Within r²SCAN, SiGe (No. 187) (under +3.6% shear between [0001] and [11$\bar{2}$0]) is found to have a calculated minimum direct energy gap of 0.893 eV.
Within PBEsol, IrAsTe (No. 31) (biaxially strained by +2% in the (100) plane) is found to have a cell volume per atom of 21 Å3/atom.
SrHfNb$_{2}$O$_{8}$ (No. 12) was studied in HSE06, where its calculated band-gap energy equals 5.7 eV.
CaPbTi$_{2}$O$_{6}$ (No. 25) was studied in PET-OMat-S (machine-learned potential), where its lowest ω$_{opt}$(Γ) (< 0 if imaginary) equals 75.92 cm⁻¹, its direction-averaged lattice contribution to the thermal conductivity at 300 K equals 2.673 W/(m·K) and its isotopically pure lattice thermal conductivity κ$_{pure}$ at 300 K, averaged over x, y and z equals 2.680 W/(m·K).
Within MS-PBEl, TaWSi$_{2}$C$_{4}$ (No. 156) is found to have a formation enthalpy of 0.2 eV atom⁻¹.
Within LDA, NaAlSe2 (C2/c) (+1.6% biaxial strain in the (001) plane) is found to have a calculated band-gap energy of 2.3 eV.
rocksalt InP ([111] axis strained uniaxially by -2.25%) was studied in M06-SX, where its calculated band-gap energy equals 0.0 eV. In experiments on unstrained InP (F-43m), the band gap is 1.29 eV (298 K).
MgCdS$_{2}$ (No. 156) ([1$\bar{1}$00] axis strained uniaxially by -3%) was studied in PBEsol, where its cell volume per atom equals 23 Å3/atom.